unsupported 5-cation-layer HfO2 (-111) slab cleaved from the monoclinic P21/c phase, 1 O per face in a 44 Å² surface unit cell, each replaced with 2 Cl by r2SCAN+rVV10 (remark: not checked against measurements) -> bulk-referenced out-of-plane strain between cation planes 1 and 2 (labeled from the surface, two-face average) -0.6 %, bulk-referenced out-of-plane strain between cation planes 2 and 3 (labeled from the surface, two-face average) 0.2 %
free-standing (001) slab of polar orthorhombic (Pca21) Hf0.5Zr0.5O2 with 6 cation layers, polar c axis, alternating Hf and Zr planes, 2 HF adsorbed on each surface per 26 Å² cell, surfaces labeled by the as-cut polarization by r2SCAN+rVV10 (remark: not checked against measurements; the film left that phase as it relaxed, and what it became depends on the search) -> interlayer relaxation between cation layers 1 and 2 relative to the bulk (numbered from the positive polar surface) 10.5 %, interlayer relaxation between cation layers 2 and 3 relative to the bulk (numbered from the positive polar surface) -7.9 %, interlayer relaxation between cation layers 3 and 4 relative to the bulk (numbered from the positive polar surface) 11.3 %, interlayer relaxation between cation layers 4 and 5 relative to the bulk (numbered from the positive polar surface) -7.8 %, interlayer relaxation between cation layers 5 and 6 relative to the bulk (numbered from the positive polar surface) 10.5 %
unsupported 6-cation-layer ZrO2 (100) slab cleaved from the monoclinic P21/c phase, in-plane cell optimized, areas taken as A0 (as cut), no surface passivation by r2SCAN+rVV10 (remark: this method missed its lab check) -> bulk-referenced out-of-plane strain between cation planes 1 and 2 (labeled from the surface, two-face average) -1.9 %, bulk-referenced out-of-plane strain between cation planes 2 and 3 (labeled from the surface, two-face average) 0.4 %, bulk-referenced out-of-plane strain between cation planes 3 and 4 (labeled from the surface, two-face average) 0.0 %